Simulation summary

At the MACE-MPA-0+D3(BJ) (machine-learned potential) level, a neutral vanadium self-interstitial in RbCaVCl6 in P312, no. 149 (27-site supercell, all Δμ = 0 relative to the elemental phases) shows a formation energy of 0.04 eV.